First-principles data

When SiMe3(NHSiMe3) adsorbed on bare wurtzite ZnO(10-10) (coverage 0.54 per nm², intact) is calculated with r2SCAN+rVV10 (remark: not checked against measurements; at best metastable, as a reacted form is lower in r2SCAN+rVV10), the energy of adsorption, negative when adsorption is favorable is -1.74 eV.